PBE run on Al₂NP (112̄0) surface [P3m1, trigonal], 5.2 Å film finished: surface energy = 0.68 J/m²
PBEsol run on WC-type MoN [P-6m2], (11-20) surface, 8.6 Å film (remark: doubtful: it includes the strain energy of another functional's geometry) finished: surface energy = 2.35 J/m²